First-principles data

When the gas-phase dissociation AlH2(iBu)⁺ → AlH2⁺ + iBu is calculated with ωB97M-V//ωB97X-D3(BJ) (remark: not checked against measurements), the dissociation energy D_0 is 1.72 eV.
We ran binary-encounter-Bethe (BEB) theory on Hartree-Fock orbitals with an ωB97M-V threshold on gaseous TaF2(NH2) (name: amidodifluorotantalum) (remark: not checked against measurements; Hartree-Fock's electronic state may differ from DFT's) and found that its total electron-impact ionization cross section at 50 eV is 8.12 Å², its total electron-impact ionization cross section at 70 eV is 8.81 Å², its total electron-impact ionization cross section at 100 eV is 8.85 Å², its total electron-impact ionization cross section at 200 eV is 7.47 Å², its total electron-impact ionization cross section at 500 eV is 4.66 Å² and its total electron-impact ionization cross section at 1000 eV is 2.90 Å².
We ran LAK + Boltzmann transport with a constant mean free path on tetragonal Mg$_{2}$Ir$_{5}$BeB$_{2}$ in P4/mbm, No. 127 (r2SCAN structure) (remark: the same calculation in r2SCAN missed its lab check; may not be converged; so anisotropic that a polycrystal's value can lie far from the mean) and found that its n$_{H}$(295 K) from the magnitude of the mean Hall coefficient is 3.47 ×10²² cm⁻³ and its Hall mobility at 295 K divided by the mean free path in nm is 1.48 cm2/V·s.
When the reaction N-[C6H12BO2]* + MoCl5 → N-MoCl4* + [C6H12BO2]Cl at a full inhibitor layer of pinacolborane (bound by HBpin + H* → BC6H12O2* + H2; 1.7 per nm²), less one molecule per cell, on a-Si$_{3}$N$_{4}$ with 4.3 NH$_{2}$/nm² and 4.3 NH/nm² (1.16 nm² cell) is calculated with r2SCAN+rVV10 (remark: one patch of a glass that a learned potential made; the slab has a lower form), the reacting B-Cl distance at the transition state is 1.89 Å, the reacting Mo-N distance at the transition state is 2.10 Å, the reacting B-N distance at the transition state is 2.25 Å and the reacting Mo-Cl distance at the transition state is 2.52 Å.
We ran HSE06 + Boltzmann transport with a constant mean free path on orthorhombic Pd$_{2}$B in Pnnm, No. 58 (r2SCAN structure, axes c < a < b) (remark: the same calculation in r2SCAN missed its lab check; so anisotropic that a polycrystal's value can lie far from the mean) and found that its weak-field ordinary Hall coefficient at 295 K with the magnetic field along the a axis is 2.34 ×10⁻¹⁰ m³/C, its ordinary R$_{H}$ at 295 K (H ∥ b, low-field limit, negative if electron-like) is -0.130 ×10⁻¹⁰ m³/C, its weak-field ordinary Hall constant at 295 K for a c-axis field (positive if hole-like) is 0.808 ×10⁻¹⁰ m³/C and its orientation-averaged normal Hall coefficient at 295 K (low field, negative for n-type conduction) is 1.00 ×10⁻¹⁰ m³/C.
When the gas-phase reaction MoOF3 + H2 → Mo(O)HF2 + HF is calculated with CCSD(T)//PBE0-D3(BJ) (remark: not checked against measurements), the reaction enthalpy ΔH$_{r}$ at T = 298 K is 53.8 kJ/mol.
We ran rev-vdW-DF2 on CH$_{3}$CH(CH$_{2}$)CH$_{3}$* → CH$_{3}$C(CH$_{2}$)CH$_{3}$* + H* on Al/Rh-terminated RhAl(110) (remark: this method missed its lab check) and found that its E$_{TS}$ − E$_{IS}$, with the adsorbed reactant as initial state is 0.45 eV.
We ran B2GP-PLYP-D3(BJ)//ωB97X-D3(BJ) on gaseous Si(vinyl)3 (name: trivinylsilicon) (remark: not checked against measurements) and found that its IE_v is 6.56 eV, its IP_ad is 5.92 eV, its electron affinity (vertical) is 0.83 eV, its electron affinity E(optimized neutral) − E(optimized anion) is 1.27 eV and its anion vertical detachment energy is 1.80 eV.
When an In atom (neighbours O at 2.04, 2.10, 2.10 and 2.32 Å; nearest metal In at 3.16 Å; 1.62 Å from the defect) at an O vacancy holding one H (charge 0; as H on metal; the missing O was bonded to 3 In; nearest metals In at 1.6 Å, In at 2.1 Å, In at 2.4 Å, In at 3.1 Å and In at 3.8 Å) in a-In$_{2}$O$_{3}$ is calculated with LAK on r2SCAN geometries (remark: a learned potential made the glass; this form is never the stable one in HSE06), the s-projected atomic spin population (PAW sphere) is 0.044 electrons, the atomic p spin population (PAW sphere) is 0.045 electrons and the l = 2 spin population in the atom's PAW augmentation sphere is 0.010 electrons.
We ran B3LYP-D4/C-PCM with 12 explicit outer waters on [VO(OH)$_{3}$] dissolved in water (tetrahedral, singlet) and found that its mean V–O(oxido) bond length is 1.593 Å, its mean V–O(hydroxo) distance is 1.762 Å, its mean H-bond count with outer waters (solute as donor) is 3 and its average number of hydrogen bonds accepted from outer-sphere water molecules is 4.
When Ag on Si's site in diamond cubic Si in Fd-3m is calculated with r2SCAN (remark: this charge state isn't settled), the shortest Ag–Si separation, defect charge -1 is 2.38 Å and the magnitude of the Ag displacement from its lattice site for defect charge -1 is 0.08 Å.
When a Zn atom (bonded to 4 O; to 5 O without the defect; 3.82 Å from the defect) at an O vacancy (charge +2; the missing O was bonded to 1 In, 1 Ga and 1 Zn; nearest metals Zn at 2.1 Å, In at 2.5 Å, Ga at 3.0 Å, Ga at 3.1 Å and Ga at 3.5 Å) in amorphous InGaZnO$_{4}$ generated with a cooling rate of 270 K/ps is calculated with r2SCAN (remark: not checked against measurements; a learned potential made the glass; without the cell's charged background, about 0.2 eV higher per unit of positive charge; with the core hole its sign may differ), the Zn 1s XPS binding energy shift (initial-state approximation) referenced to the mean of all Zn sites in the defect-free film is 0.15 eV and the ΔE$_{B}$(Zn 1s, initial state) with respect to the same site in the defect-free cell is 0.39 eV.
We ran LDA on polar orthorhombic Hf$_{0.5}$Zr$_{0.5}$O$_{2}$ (space group 29) with a cation-site Ge fraction of 6.25% ((001) film at 0% biaxial strain, one quasi-random Hf15Zr15Ge2O64 cell, uniform polarization reversal with oxygen crossing the cation planes, through Pbcm) (remark: not checked against measurements) and found that its ferroelectric switching energy barrier is 152.6 meV per formula unit, its ΔE(reversed − initial), same dopant site occupancy is 1.2 meV per formula unit and its ½ΔP on switching, c-axis component is 75.1 μC cm⁻².
When the Ag-H pair (Ag on Cu's site and interstitial H) in Cu in Fm-3m (108-site supercell, 3.12 Å apart, sharing 3 host neighbours, H beside 6 Cu) is calculated with r2SCAN (remark: not checked against measurements), the binding energy E$_{b}$ (positive values indicate an attractive interaction) is 0.015 eV.
We ran transition-state theory with Eckart tunneling on r2SCAN-D4//ωB97X-D3(BJ) on the gas-phase ligand exchange Al(CH3CH(CH3)O)(CH3)2 + Si2H6 → AlH(CH3CH(CH3)O)(CH3) + CH3SiH2SiH3 (remark: not checked against measurements) and found that its log10 k at 100 °C (high-pressure limit, k in cm³ molecule⁻¹ s⁻¹) is -29.1, its log10 k at 200 °C (high-pressure limit, k in cm³ molecule⁻¹ s⁻¹) is -26.3, its log10 k at 300 °C (high-pressure limit, k in cm³ molecule⁻¹ s⁻¹) is -24.6 and its log10 k at 400 °C (high-pressure limit, k in cm³ molecule⁻¹ s⁻¹) is -23.3.
We ran r2SCAN+rVV10 on monoclinic (P21/c) Hf0.5Zr0.5O2 with Si on 6.25% of the cation sites (stress-free, one quasi-random Hf15Zr15Si2O64 cell) (remark: not checked against measurements) and found that its smallest pseudocubic lattice constant is 5.111 Å, its intermediate pseudocubic lattice parameter is 5.124 Å and its max(a$_{pc}$, b$_{pc}$, c$_{pc}$) is 5.347 Å.
We ran harmonic transition-state theory on rev-vdW-DF2 on the decomposition of adsorbed MoF$_{6}$ to adsorbed MoF$_{5}$ and adsorbed F on silicon-terminated tetragonal MoSi$_{2}$(112) with 16.9 extra silicon atoms preadsorbed per square nanometer (1.24 nm² cell) (remark: this method missed its lab check on clean surfaces' barriers; the surface itself rearranges; the layer rearranges into a lower form than its reference; an adsorbed state may be short-lived; a ligand has nearly left the adsorbed molecule; the layer has a lower arrangement that the search missed; counts from the reactant's rearranged layer; only an estimate, as no saddle converged; further bonds break past the saddle) and found that its log10 k$_{b}$ (s⁻¹ per site, unit coverages) at 300 °C is 6.7.
We ran HSE06-D3(BJ)//r2SCAN+rVV10 on the reaction O-H* + MoO2Cl2 → O-MoO2Cl* + HCl at a full inhibitor layer of acetylacetone (enol) (bound by Hacac + OH* → C5H7O2* + H2O; 3.6 per nm²), less one molecule per cell, on amorphous Al2O3 with 7.2 OH per nm² (1.11 nm² cell) (remark: not checked against measurements; one patch of a glass that a learned potential made; the slab has a lower form; the top may be a constrained point on the way into the layer) and found that its transition-state energy relative to the separated reactants is -0.22 eV.
We ran LAK on r2SCAN geometries on an O atom (bonded to 1 In and 3 Zn; 3.64 Å from the defect) at interstitial H (charge -1; as a hydroxyl; nearest metals Zn at 2.3 Å, Zn at 2.4 Å, Zn at 2.5 Å, In at 2.8 Å and Zn at 3.0 Å) in amorphous oxide of In and Zn in the atomic ratio 1:2 (remark: such values missed their lab check; a learned potential made the glass; metals trap two of the electrons, and in HSE06 such forms are almost never as stable as charge +1) and found that its NQCC C_Q for ¹⁷O is -2.27 MHz.
We ran RPBE on r2SCAN+rVV10 geometries on one Sb atom on free-standing monolayer h-BN with a single B vacancy whose 3 rim atoms are replaced by O (remark: not checked against measurements; assumes that the spin changes freely) and found that its barrier to cross the sheet from its landing position is 5.05 eV.
When dissociative electron ionisation of an isolated TaF$_{3}$Cl molecule into TaF$_{3}$⁺, atomic chlorine and 2 outgoing electrons is calculated with CCSD(T)//ωB97X-D3(BJ) (remark: not checked against measurements), the 0 K thermochemical threshold energy is 12.28 eV.
When the gas-phase reaction Si(CH3)3(NHSi(CH3)3) + HOSiH2OSiH2OH → Si(CH3)3(OSiH2OSiH2OH) + Si(CH3)3(NH2) (path: proton relay through the neighboring OH; second reactant: a molecular model of a pair of neighbouring silanols; surface modeled: silica) is calculated with transition-state theory with Eckart tunneling on r2SCAN-D4//ωB97X-D3(BJ) (remark: not checked against measurements; the direct proton transfer may be lower; part of the path wasn't followed, so the barrier may be higher), the log10 k at 100 °C (high-pressure limit, k in cm³ molecule⁻¹ s⁻¹) is -25.8, the log10 k at 200 °C (high-pressure limit, k in cm³ molecule⁻¹ s⁻¹) is -24.2, the log10 k at 300 °C (high-pressure limit, k in cm³ molecule⁻¹ s⁻¹) is -23.2 and the log10 k at 400 °C (high-pressure limit, k in cm³ molecule⁻¹ s⁻¹) is -22.4.
We ran harmonic transition-state theory on r2SCAN+rVV10//rev-vdW-DF2 on the elementary step *AlBr + *H → *Al + *HBr on the Al-terminated (110) surface of Al$_{3}$Ta (remark: the same calculation in rev-vdW-DF2 missed its lab check on barriers; only an estimate, as no saddle converged) and found that its log10 k$_{b}$ (s⁻¹ per site, unit coverages) at 300 °C is 12.7.
When the third transition state in the aqueous cleavage of the Si-H bond of Si(OH)2F-H by OH⁻ (3 further explicit waters, etchant at 1 mol/L, associative path; at this point: H transfer) is calculated with ωB97M-V/SMD//B3LYP-D4, the IAO charge on the central Si atom is 1.96 e and the IAO atomic charge on the departing H atom is -0.45 e.